Relaxed structures from a DFT study of interstitial Ni at the threading screw (c-type) dislocation in AlN (P63mc)

They can include metastable forms and reference structures, such as a clean host or a free molecule. Learned potentials proposed many of the starting structures, and made any amorphous part.

The defect in the perfect supercell (Al336N336Ni, charge +2, net moment 2 μB), relaxed in r2SCAN:
673
Lattice="17.088 -18.8346 0 20.1949 18.8346 0 0 0 9.9566" pbc="T T T"
Al 3.119 1.807 0.024
Al 34.163 1.806 0.025
Al 20.194 15.216 0.005
Ni 17.087 -18.581 0.821
N 15.541 -14.356 1.895
N 18.634 -14.356 1.895
N 21.75 -14.347 1.886
N 10.872 -11.657 1.881
N 13.979 -11.657 1.883
N 17.087 -11.655 1.878
N 20.196 -11.657 1.882
N 23.303 -11.657 1.88
N 9.319 -8.967 1.878
N 12.426 -8.966 1.879
N 15.534 -8.965 1.878
N 18.642 -8.965 1.878
N 21.749 -8.965 1.878
N 24.856 -8.966 1.877
N 7.766 -6.277 1.878
N 10.873 -6.276 1.877
N 13.98 -6.275 1.876
N 17.088 -6.275 1.876
N 20.195 -6.275 1.876
N 23.302 -6.275 1.876
N 26.408 -6.276 1.877
N 29.515 -6.277 1.878
N 6.213 -3.586 1.88
N 9.321 -3.585 1.879
N 12.428 -3.585 1.876
N 15.534 -3.585 1.875
N 18.641 -3.584 1.875
N 21.748 -3.585 1.875
N 24.854 -3.585 1.876
N 27.961 -3.586 1.878
N 31.068 -3.586 1.88
N 1.521 -0.851 1.867
N 4.658 -0.893 1.889
N 7.768 -0.894 1.883
N 10.875 -0.894 1.878
N 13.982 -0.894 1.875
N 17.088 -0.894 1.874
N 20.194 -0.894 1.874
N 23.3 -0.894 1.875
N 26.406 -0.895 1.878
N 29.513 -0.895 1.883
N 32.623 -0.893 1.889
N 35.76 -0.851 1.867
N 3.111 1.795 1.919
N 6.218 1.797 1.888
N 9.323 1.796 1.88
N 12.429 1.796 1.877
N 15.535 1.796 1.875
N 18.641 1.796 1.874
N 21.747 1.796 1.875
N 24.853 1.796 1.877
N 27.959 1.796 1.88
N 31.063 1.797 1.888
N 34.17 1.795 1.92
N 7.768 4.487 1.882
N 10.875 4.486 1.878
N 13.981 4.486 1.876
N 17.088 4.486 1.875
N 20.194 4.486 1.875
N 23.301 4.486 1.876
N 26.407 4.486 1.878
N 29.514 4.486 1.883
N 32.62 4.487 1.887
N 9.321 7.177 1.878
N 12.428 7.176 1.877
N 15.534 7.176 1.876
N 18.641 7.176 1.876
N 21.747 7.176 1.877
N 24.854 7.176 1.877
N 27.961 7.176 1.879
N 10.874 9.867 1.877
N 13.981 9.866 1.877
N 17.087 9.866 1.878
N 20.194 9.867 1.879
N 23.301 9.866 1.879
N 26.408 9.866 1.879
N 15.535 12.557 1.88
N 18.64 12.557 1.882
N 21.748 12.557 1.883
N 24.854 12.558 1.881
N 20.194 15.245 1.897
N 17.093 15.257 1.886
N 23.295 15.257 1.886
N 17.087 -17.089 2.115
Al 17.088 -15.251 2.487
Al 13.967 -15.227 2.484
Al 20.208 -15.226 2.484
Al 12.421 -12.545 2.473
Al 15.534 -12.537 2.47
Al 18.641 -12.537 2.469
Al 21.755 -12.543 2.473
Al 10.872 -9.86 2.469
Al 13.979 -9.854 2.469
Al 17.088 -9.851 2.468
Al 20.197 -9.853 2.468
Al 23.304 -9.858 2.468
Al 26.409 -9.863 2.467
Al 9.324 -7.174 2.467
Al 12.429 -7.168 2.467
Al 15.535 -7.166 2.466
Al 18.642 -7.165 2.466
Al 21.748 -7.167 2.466
Al 24.853 -7.171 2.466
Al 27.957 -7.176 2.466
Al 4.673 -4.492 2.473
Al 7.776 -4.487 2.469
Al 10.879 -4.482 2.467
Al 13.984 -4.479 2.465
Al 17.089 -4.478 2.465
Al 20.194 -4.479 2.465
Al 23.299 -4.48 2.465
Al 26.402 -4.484 2.466
Al 29.505 -4.489 2.468
Al 3.129 -1.797 2.479
Al 6.231 -1.799 2.475
Al 9.331 -1.793 2.469
Al 12.433 -1.791 2.466
Al 15.537 -1.79 2.465
Al 18.641 -1.79 2.464
Al 21.745 -1.791 2.465
Al 24.849 -1.792 2.466
Al 27.95 -1.795 2.469
Al 31.05 -1.8 2.475
Al 34.152 -1.798 2.479
Al 4.688 0.902 2.486
Al 7.782 0.9 2.473
Al 10.882 0.899 2.468
Al 13.985 0.899 2.465
Al 17.089 0.899 2.464
Al 20.193 0.899 2.464
Al 23.297 0.898 2.465
Al 26.4 0.898 2.468
Al 29.5 0.898 2.473
Al 32.594 0.901 2.486
Al 6.225 3.596 2.476
Al 9.328 3.591 2.47
Al 12.431 3.589 2.466
Al 15.536 3.588 2.465
Al 18.641 3.588 2.465
Al 21.746 3.588 2.465
Al 24.85 3.588 2.467
Al 27.954 3.59 2.47
Al 31.057 3.595 2.477
Al 7.772 6.284 2.47
Al 10.876 6.28 2.467
Al 13.981 6.277 2.466
Al 17.087 6.276 2.465
Al 20.193 6.276 2.466
Al 23.3 6.277 2.466
Al 26.405 6.279 2.468
Al 29.51 6.283 2.47
Al 12.425 8.967 2.466
Al 15.531 8.964 2.467
Al 18.639 8.963 2.468
Al 21.748 8.964 2.468
Al 24.856 8.965 2.468
Al 27.962 8.969 2.468
Al 17.082 11.65 2.47
Al 20.194 11.649 2.472
Al 13.974 11.654 2.468
Al 23.305 11.65 2.471
Al 26.414 11.655 2.469
Al 15.52 14.342 2.472
Al 18.633 14.332 2.482
Al 21.755 14.332 2.482
Al 20.194 16.994 2.523
Al 1.616 0.946 2.627
Al 35.666 0.946 2.627
N 13.973 -15.247 4.382
N 17.087 -15.245 4.427
N 20.202 -15.246 4.382
N 12.426 -12.553 4.373
N 21.749 -12.553 4.372
N 15.533 -12.544 4.366
N 18.643 -12.544 4.365
N 10.874 -9.863 4.368
N 13.98 -9.858 4.367
N 17.088 -9.859 4.368
N 20.196 -9.858 4.367
N 23.301 -9.862 4.367
N 26.407 -9.864 4.366
N 9.322 -7.173 4.367
N 12.428 -7.171 4.366
N 15.534 -7.17 4.365
N 18.641 -7.17 4.365
N 21.748 -7.17 4.365
N 24.854 -7.173 4.365
N 27.96 -7.174 4.366
N 4.664 -4.486 4.369
N 7.769 -4.484 4.368
N 10.875 -4.482 4.366
N 13.982 -4.481 4.365
N 17.088 -4.481 4.364
N 20.194 -4.481 4.364
N 23.3 -4.481 4.364
N 26.406 -4.483 4.366
N 29.512 -4.484 4.368
N 3.104 -1.792 4.372
N 6.216 -1.794 4.372
N 9.323 -1.793 4.368
N 12.429 -1.792 4.365
N 15.535 -1.791 4.364
N 18.641 -1.791 4.363
N 21.747 -1.791 4.364
N 24.853 -1.792 4.365
N 27.958 -1.793 4.368
N 31.065 -1.795 4.372
N 34.178 -1.792 4.372
N 4.669 0.899 4.383
N 7.771 0.898 4.372
N 10.876 0.898 4.367
N 13.982 0.899 4.365
N 17.088 0.899 4.364
N 20.194 0.899 4.364
N 23.3 0.899 4.365
N 26.406 0.898 4.367
N 29.51 0.897 4.373
N 32.613 0.898 4.384
N 6.215 3.589 4.376
N 9.321 3.589 4.369
N 12.428 3.589 4.366
N 15.534 3.589 4.364
N 18.641 3.59 4.364
N 21.747 3.59 4.364
N 24.854 3.589 4.366
N 27.96 3.589 4.37
N 31.066 3.589 4.377
N 7.767 6.28 4.369
N 10.873 6.279 4.366
N 13.98 6.279 4.365
N 17.087 6.28 4.365
N 20.194 6.28 4.365
N 23.301 6.28 4.366
N 26.408 6.279 4.367
N 29.515 6.28 4.37
N 12.425 8.969 4.366
N 15.533 8.97 4.366
N 18.641 8.97 4.367
N 21.748 8.97 4.367
N 24.855 8.97 4.367
N 27.963 8.97 4.367
N 13.978 11.659 4.367
N 17.086 11.66 4.37
N 20.194 11.661 4.372
N 23.302 11.66 4.37
N 26.411 11.659 4.367
N 15.53 14.349 4.368
N 18.642 14.35 4.378
N 21.747 14.35 4.378
N 20.194 17.041 4.401
N 1.571 0.893 4.509
N 35.711 0.893 4.509
Al 15.51 -14.32 4.949
Al 18.666 -14.32 4.949
Al 17.088 -17.023 5.01
Al 21.765 -14.335 4.968
Al 10.867 -11.651 4.96
Al 13.973 -11.642 4.957
Al 17.088 -11.643 4.958
Al 20.203 -11.641 4.957
Al 23.309 -11.65 4.959
Al 9.32 -8.966 4.957
Al 12.424 -8.959 4.957
Al 15.533 -8.957 4.956
Al 18.643 -8.957 4.956
Al 21.752 -8.958 4.956
Al 24.857 -8.964 4.956
Al 7.772 -6.28 4.957
Al 10.876 -6.274 4.956
Al 13.982 -6.271 4.955
Al 17.089 -6.27 4.954
Al 20.195 -6.27 4.954
Al 23.301 -6.272 4.954
Al 26.405 -6.277 4.955
Al 29.509 -6.282 4.956
Al 6.225 -3.593 4.96
Al 9.328 -3.587 4.957
Al 12.432 -3.584 4.955
Al 15.536 -3.582 4.954
Al 18.641 -3.582 4.953
Al 21.747 -3.583 4.954
Al 24.85 -3.585 4.955
Al 27.953 -3.588 4.957
Al 31.056 -3.594 4.96
Al 1.567 -0.929 4.998
Al 4.681 -0.895 4.962
Al 7.781 -0.896 4.96
Al 10.882 -0.894 4.956
Al 13.985 -0.894 4.954
Al 17.089 -0.893 4.953
Al 20.193 -0.894 4.953
Al 23.297 -0.894 4.954
Al 26.4 -0.895 4.956
Al 29.5 -0.897 4.96
Al 32.601 -0.896 4.962
Al 35.714 -0.93 4.998
Al 3.157 1.817 5.001
Al 6.236 1.801 4.968
Al 9.332 1.798 4.959
Al 12.433 1.796 4.955
Al 15.537 1.796 4.954
Al 18.641 1.795 4.953
Al 21.745 1.795 4.954
Al 24.848 1.795 4.956
Al 27.949 1.797 4.96
Al 31.046 1.799 4.968
Al 34.125 1.816 5.001
Al 7.778 4.491 4.961
Al 10.88 4.487 4.957
Al 13.983 4.485 4.955
Al 17.088 4.484 4.954
Al 20.193 4.484 4.954
Al 23.298 4.484 4.955
Al 26.402 4.486 4.957
Al 29.504 4.49 4.961
Al 32.605 4.499 4.968
Al 9.324 7.179 4.957
Al 12.428 7.175 4.955
Al 15.534 7.172 4.955
Al 18.64 7.171 4.955
Al 21.747 7.171 4.956
Al 24.853 7.173 4.956
Al 27.958 7.177 4.958
Al 10.873 9.866 4.955
Al 13.977 9.861 4.956
Al 17.085 9.858 4.957
Al 20.194 9.857 4.958
Al 23.302 9.858 4.958
Al 26.41 9.862 4.957
Al 15.527 12.545 4.957
Al 18.637 12.541 4.963
Al 21.75 12.541 4.964
Al 24.861 12.546 4.958
Al 17.076 15.226 4.957
Al 20.194 15.22 4.979
Al 23.312 15.227 4.957
N 15.498 -14.314 6.842
N 18.677 -14.314 6.842
N 21.754 -14.346 6.868
N 10.87 -11.656 6.859
N 17.087 -11.655 6.861
N 23.305 -11.655 6.858
N 13.97 -11.645 6.857
N 20.205 -11.644 6.857
N 9.319 -8.967 6.856
N 12.423 -8.962 6.856
N 15.533 -8.964 6.856
N 18.643 -8.963 6.856
N 21.752 -8.961 6.855
N 24.856 -8.966 6.855
N 7.767 -6.278 6.857
N 10.873 -6.275 6.855
N 13.98 -6.274 6.855
N 17.088 -6.274 6.854
N 20.195 -6.274 6.854
N 23.303 -6.274 6.854
N 26.408 -6.276 6.855
N 29.514 -6.279 6.856
N 6.216 -3.589 6.86
N 9.322 -3.585 6.857
N 12.428 -3.585 6.854
N 15.535 -3.584 6.853
N 18.641 -3.584 6.853
N 21.748 -3.584 6.853
N 24.854 -3.585 6.854
N 27.959 -3.586 6.856
N 31.065 -3.589 6.86
N 1.566 -0.939 6.896
N 4.671 -0.894 6.862
N 7.773 -0.894 6.859
N 10.877 -0.894 6.856
N 13.982 -0.894 6.854
N 17.088 -0.894 6.853
N 20.194 -0.894 6.853
N 23.3 -0.894 6.854
N 26.405 -0.894 6.856
N 29.508 -0.895 6.859
N 32.61 -0.894 6.862
N 35.715 -0.939 6.896
N 3.133 1.803 6.894
N 6.222 1.796 6.869
N 9.325 1.796 6.859
N 12.429 1.796 6.855
N 15.535 1.796 6.853
N 18.641 1.796 6.853
N 21.747 1.796 6.853
N 24.852 1.796 6.855
N 27.957 1.796 6.859
N 31.06 1.796 6.869
N 34.149 1.803 6.894
N 7.77 4.487 6.861
N 10.875 4.486 6.856
N 13.981 4.486 6.854
N 17.088 4.486 6.853
N 20.194 4.486 6.854
N 23.3 4.486 6.854
N 26.406 4.486 6.857
N 29.512 4.486 6.861
N 32.616 4.489 6.869
N 9.322 7.177 6.856
N 12.427 7.175 6.855
N 15.534 7.175 6.854
N 18.641 7.176 6.855
N 21.747 7.176 6.855
N 24.854 7.175 6.856
N 27.96 7.176 6.857
N 10.874 9.866 6.855
N 13.979 9.863 6.855
N 17.087 9.864 6.857
N 20.194 9.865 6.858
N 23.301 9.864 6.857
N 26.409 9.863 6.856
N 15.53 12.548 6.856
N 24.858 12.549 6.857
N 18.64 12.553 6.863
N 21.748 12.553 6.863
N 17.079 15.227 6.854
N 20.194 15.241 6.881
N 23.309 15.227 6.855
N 17.087 -17.019 7.06
Al 17.088 -15.075 7.365
Al 10.872 -9.859 7.447
Al 23.305 -9.857 7.446
Al 26.409 -9.863 7.445
Al 13.975 -9.846 7.447
Al 17.088 -9.847 7.446
Al 20.201 -9.845 7.447
Al 9.325 -7.174 7.446
Al 12.428 -7.167 7.445
Al 15.535 -7.164 7.444
Al 18.642 -7.164 7.444
Al 21.75 -7.165 7.444
Al 24.853 -7.171 7.444
Al 27.956 -7.177 7.445
Al 4.68 -4.505 7.447
Al 7.779 -4.489 7.447
Al 10.88 -4.482 7.445
Al 13.984 -4.479 7.444
Al 17.089 -4.478 7.443
Al 20.194 -4.478 7.443
Al 23.299 -4.48 7.443
Al 26.401 -4.484 7.445
Al 29.502 -4.49 7.446
Al 3.161 -1.837 7.432
Al 6.239 -1.8 7.449
Al 9.334 -1.794 7.447
Al 12.434 -1.791 7.444
Al 15.537 -1.79 7.443
Al 18.641 -1.79 7.442
Al 21.745 -1.79 7.443
Al 24.848 -1.792 7.444
Al 27.948 -1.795 7.447
Al 31.042 -1.801 7.449
Al 34.12 -1.837 7.432
Al 1.638 0.845 7.395
Al 35.644 0.845 7.395
Al 10.883 0.899 7.446
Al 13.985 0.899 7.444
Al 17.089 0.899 7.442
Al 20.193 0.899 7.442
Al 23.297 0.899 7.444
Al 26.399 0.898 7.446
Al 9.329 3.591 7.448
Al 12.431 3.589 7.445
Al 15.536 3.588 7.443
Al 18.641 3.588 7.443
Al 21.746 3.588 7.443
Al 24.85 3.588 7.445
Al 27.953 3.59 7.449
Al 7.773 6.285 7.448
Al 10.876 6.28 7.445
Al 13.981 6.277 7.444
Al 17.087 6.276 7.444
Al 20.193 6.275 7.444
Al 23.299 6.276 7.445
Al 26.405 6.278 7.446
Al 29.509 6.282 7.449
Al 12.424 8.966 7.445
Al 15.531 8.963 7.445
Al 18.639 8.962 7.446
Al 21.748 8.963 7.446
Al 24.856 8.964 7.446
Al 27.962 8.968 7.446
Al 13.971 11.65 7.445
Al 17.081 11.648 7.448
Al 20.194 11.648 7.45
Al 23.307 11.649 7.448
Al 26.416 11.651 7.446
Al 15.513 14.329 7.447
Al 13.963 -15.224 7.468
Al 20.213 -15.223 7.468
Al 12.418 -12.542 7.451
Al 15.517 -12.513 7.453
Al 18.659 -12.513 7.453
Al 21.758 -12.541 7.45
Al 4.696 0.896 7.47
Al 7.785 0.898 7.452
Al 29.497 0.897 7.452
Al 32.586 0.895 7.471
Al 6.227 3.596 7.455
Al 31.055 3.595 7.455
Al 18.631 14.331 7.454
Al 21.757 14.331 7.454
Al 20.194 17.014 7.46
Al 17.088 -16.911 9.166
N 17.088 -15.126 9.276
N 10.875 -9.864 9.346
N 13.979 -9.857 9.347
N 17.088 -9.856 9.345
N 20.197 -9.856 9.346
N 23.301 -9.863 9.345
N 26.406 -9.865 9.345
N 9.323 -7.175 9.345
N 12.428 -7.171 9.345
N 15.534 -7.169 9.344
N 18.641 -7.169 9.343
N 21.748 -7.17 9.344
N 24.853 -7.174 9.344
N 27.958 -7.176 9.344
N 4.677 -4.501 9.348
N 7.775 -4.487 9.346
N 10.877 -4.482 9.344
N 13.982 -4.481 9.343
N 17.088 -4.48 9.342
N 20.194 -4.48 9.342
N 23.3 -4.481 9.343
N 26.404 -4.484 9.344
N 29.507 -4.487 9.346
N 3.187 -1.845 9.33
N 6.234 -1.797 9.349
N 9.328 -1.793 9.346
N 12.431 -1.792 9.344
N 15.535 -1.791 9.342
N 18.641 -1.791 9.342
N 21.747 -1.791 9.342
N 24.851 -1.792 9.344
N 27.953 -1.794 9.346
N 31.047 -1.798 9.349
N 34.095 -1.845 9.33
N 10.875 0.899 9.346
N 13.982 0.899 9.343
N 17.088 0.899 9.342
N 20.194 0.899 9.342
N 23.3 0.899 9.343
N 26.407 0.899 9.346
N 9.319 3.589 9.348
N 12.427 3.589 9.344
N 15.534 3.59 9.343
N 18.641 3.59 9.342
N 21.748 3.59 9.343
N 24.855 3.589 9.345
N 27.962 3.589 9.348
N 7.766 6.279 9.348
N 10.872 6.279 9.345
N 13.98 6.279 9.344
N 17.087 6.28 9.343
N 20.194 6.28 9.344
N 23.301 6.28 9.344
N 26.409 6.279 9.346
N 29.516 6.278 9.348
N 12.424 8.967 9.344
N 15.533 8.969 9.345
N 18.641 8.971 9.345
N 21.748 8.971 9.346
N 24.856 8.969 9.346
N 27.964 8.968 9.346
N 13.974 11.654 9.345
N 17.085 11.66 9.348
N 23.303 11.66 9.348
N 26.415 11.654 9.346
N 15.516 14.333 9.348
N 13.993 -15.252 9.368
N 20.182 -15.252 9.367
N 12.429 -12.555 9.351
N 21.747 -12.555 9.35
N 15.527 -12.539 9.352
N 18.648 -12.539 9.352
N 1.545 0.86 9.354
N 4.65 0.893 9.371
N 7.767 0.897 9.351
N 29.515 0.897 9.352
N 32.632 0.893 9.371
N 35.736 0.859 9.354
N 6.21 3.587 9.354
N 31.072 3.587 9.355
N 20.194 11.663 9.35
N 18.638 14.357 9.357
N 21.751 14.357 9.357
N 20.194 17.067 9.389
Al 21.758 -14.338 9.945
Al 10.868 -11.653 9.938
Al 23.308 -11.652 9.937
Al 13.971 -11.639 9.941
Al 17.088 -11.637 9.937
Al 20.205 -11.638 9.941
Al 9.321 -8.968 9.935
Al 12.424 -8.959 9.936
Al 15.533 -8.956 9.935
Al 18.644 -8.956 9.935
Al 21.753 -8.957 9.935
Al 24.856 -8.965 9.934
Al 7.774 -6.282 9.935
Al 10.877 -6.274 9.934
Al 13.982 -6.271 9.933
Al 17.089 -6.27 9.933
Al 20.195 -6.27 9.933
Al 23.301 -6.272 9.933
Al 26.404 -6.278 9.934
Al 29.507 -6.284 9.935
Al 6.232 -3.596 9.937
Al 9.331 -3.587 9.936
Al 12.433 -3.584 9.933
Al 15.537 -3.582 9.932
Al 18.641 -3.582 9.932
Al 21.746 -3.583 9.932
Al 24.85 -3.585 9.933
Al 27.95 -3.589 9.935
Al 31.049 -3.598 9.937
Al 1.688 -1.005 9.865
Al 35.593 -1.005 9.865
Al 4.713 -0.901 9.949
Al 7.79 -0.896 9.94
Al 10.885 -0.894 9.935
Al 13.986 -0.893 9.933
Al 17.089 -0.893 9.931
Al 20.193 -0.894 9.932
Al 23.296 -0.894 9.933
Al 26.397 -0.895 9.935
Al 29.492 -0.897 9.94
Al 32.569 -0.902 9.949
Al 6.228 1.801 9.947
Al 9.33 1.798 9.938
Al 12.433 1.796 9.934
Al 15.537 1.796 9.932
Al 18.641 1.795 9.931
Al 21.745 1.795 9.932
Al 24.849 1.796 9.934
Al 27.951 1.797 9.938
Al 31.053 1.799 9.947
Al 7.775 4.49 9.939
Al 10.878 4.487 9.935
Al 13.983 4.485 9.933
Al 17.088 4.484 9.932
Al 20.193 4.484 9.932
Al 23.298 4.484 9.933
Al 26.403 4.486 9.936
Al 29.508 4.489 9.94
Al 32.612 4.495 9.945
Al 9.323 7.178 9.935
Al 12.427 7.173 9.934
Al 15.534 7.172 9.933
Al 18.64 7.171 9.934
Al 21.747 7.171 9.934
Al 24.853 7.173 9.935
Al 27.959 7.175 9.936
Al 10.872 9.865 9.934
Al 13.976 9.858 9.934
Al 17.085 9.857 9.935
Al 20.194 9.857 9.936
Al 23.302 9.858 9.936
Al 26.411 9.859 9.936
Al 15.521 12.536 9.938
Al 18.637 12.54 9.94
Al 21.75 12.541 9.94
Al 24.867 12.537 9.938
Al 17.055 15.198 9.945
Al 23.333 15.199 9.946
Al 15.52 -14.313 9.955
Al 18.655 -14.312 9.955
